rhombohedral BaIrO3 [R-3m, no. 166]; r2SCAN; resistivity times mean free path along worst axis 377 ×10⁻¹⁶ Ω m²
V15MoFe4 [P4/mmm]; r2SCAN; resistivity times mean free path along worst axis 12.9 ×10⁻¹⁶ Ω m²; spin polarisation of current -32 %